B1 strontium oxide, -0.8% uniaxial strain along [111] / HSE / calculated bandgap energy: 4.78 eV; vs lab value: unstrained SrO (Fm-3m): band gap = 5.8 eV
orthorhombic AgKRbSb (No. 40) / HSE / calculated bandgap energy: 1.74 eV
CdGaSbS (R3m) / HSE / calculated bandgap energy: 0.87 eV
Zn2SSe (P-4m2), +2.4% biaxial strain in the (001) plane / HSE / calculated bandgap energy: 2.69 eV